## ferroelectric lithium tantalate [R3c], cerium replacing tantalum (Ce_Ta)
r²SCAN results
net atomic charge of Ce from Bader analysis, defect charge state +3: 2.40 e
net atomic charge of Ce from Bader analysis, defect charge state +1: 2.42 e
net atomic charge of Ce from Bader analysis, defect charge state -1: 2.41 e
net atomic charge of Ce from Bader analysis, defect charge state -2: 2.17 e